DFT results

formula, symmetry, system, method, remark, result
Sr₂NiZn₂P₃, "P6₃/mmc, hexagonal", "Cu at the Zn position (Cu_Zn), 1 out of 12", r²SCAN, -, density of states within about 0.4 eV of the Fermi level 0.370 states/eV per atom
Zr₃AlC₂ MAX phase, -, "Sc at the Zr position (Sc_Zr) (3-fold site), 16.7% Sc doping", r²SCAN, -, density of states within about 0.4 eV of the Fermi level 0.345 states/eV per atom
CuMoO₄-III, -, -, LDA, not the ground state, density of states within about 0.4 eV of the Fermi level 0.358 states/eV per atom; largest spin moment on one atom 0.000 μB
Mn7P4, P-6m2, "neutral Mn vacancy (11-fold site), 33-atom cell", r²SCAN, -, density of states within about 0.4 eV of the Fermi level 0.526 states/eV per atom; spin polarisation near the Fermi level -17.28 %; net spin moment of the cell 53.72 μB; largest spin moment on one atom 3.951 μB
Mg₅Au₆Ga, "Immm, orthorhombic", -, PBEsol, -, density of states within about 0.4 eV of the Fermi level 0.277 states/eV per atom
La₂Ir₄SbAs₃, "P-4m2, tetragonal", "neutral Ir monovacancy (V_Ir) (site 2 of 3), 30-atom simulation cell", r²SCAN, -, density of states within about 0.4 eV of the Fermi level 0.482 states/eV per atom
V₄InAlC₂, "P-6m2, hexagonal", -, HSE06, -, density of states within about 0.4 eV of the Fermi level 0.427 states/eV per atom
ZrFe6P4, P-6m2, "neutral Fe vacancy (4-fold site), 33-atom cell", MS0, -, density of states within about 0.4 eV of the Fermi level 0.484 states/eV per atom
SrPdRhGe2, P4/nmm, "neutral Rh vacancy, 30-atom cell", vdW-DF3-opt2, -, density of states within about 0.4 eV of the Fermi level 0.500 states/eV per atom
Co₃Ni₂O₈, "C2/m, monoclinic", -, r²SCAN, -, density of states within about 0.4 eV of the Fermi level 0.424 states/eV per atom; spin polarisation near the Fermi level 14.01 %; largest spin moment on one atom 1.434 μB
Y₄BiTe₃, "I4/mmm, tetragonal", "neutral Bi on the Te site (Bi_Te) (site 1 of 2), 40-atom simulation cell", TM, "doubtful: the average over energy may be far from the value at the Fermi level itself, and can even change the other way", density of states within about 0.4 eV of the Fermi level 0.504 states/eV per atom
Ta5Ti2C7, R-3m, "Sc substituting for Ti, 16.7% Sc", PBEsol, -, density of states within about 0.4 eV of the Fermi level 0.281 states/eV per atom
V₅W₁₁, "P4/mmm, tetragonal", "neutral W monovacancy (v_W) (site 4 of 4), 32-atom simulation cell", HSE06, -, density of states within about 0.4 eV of the Fermi level 0.495 states/eV per atom
omega-Ti, -, -, r²SCAN, -, density of states within about 0.4 eV of the Fermi level 1.021 states/eV per atom
FeSi-type PtAl, -, "Si at the Pt position (Si_Pt), 6.25% Si doping", r²SCAN, -, density of states within about 0.4 eV of the Fermi level 0.209 states/eV per atom
Mn₂FeNiGe₂, "Amm2, orthorhombic", -, HSE06, -, density of states within about 0.4 eV of the Fermi level 0.242 states/eV per atom; spin polarisation near the Fermi level -16.38 %; largest spin moment on one atom 3.764 μB
Y5Rh2Pt, Fmmm, "neutral Pt-on-Rh antisite, 32-atom cell", HSE06, -, density of states within about 0.4 eV of the Fermi level 0.648 states/eV per atom
W₅MoAlNi, "Pmm2, orthorhombic", -, OFR2, -, density of states within about 0.4 eV of the Fermi level 0.657 states/eV per atom
Np₄SO₃, "Pm-3m, cubic", "Se at the S position (Se_S), 1 out of 4", PBEsol, doubtful, density of states within about 0.4 eV of the Fermi level 2.118 states/eV per atom; spin polarisation near the Fermi level 74.36 %
Ti₂CGe, "R-3m, rhombohedral", "Mo at the Ti position (Mo_Ti), 1 out of 14", HSE06, -, density of states within about 0.4 eV of the Fermi level 0.405 states/eV per atom
MoPtNi₂, "Pnma, orthorhombic", "neutral Ni monovacancy (V_Ni) (site 1 of 2), 32-atom simulation cell", BEEF-vdW, -, density of states within about 0.4 eV of the Fermi level 0.836 states/eV per atom
Y₈IrZn₂, "P-1, triclinic", "neutral Y on the Zn site (Y_Zn), 33-atom simulation cell", r²SCAN+D3(BJ)-ATM, -, density of states within about 0.4 eV of the Fermi level 0.831 states/eV per atom
SrNi6P2, P4/mmm, -, r²SCAN, -, density of states within about 0.4 eV of the Fermi level 0.973 states/eV per atom; spin polarisation near the Fermi level -28.69 %; largest spin moment on one atom 0.783 μB
Ag₃CuCo₂Sn₂, "R-3m, rhombohedral", -, PBEsol, -, density of states within about 0.4 eV of the Fermi level 0.621 states/eV per atom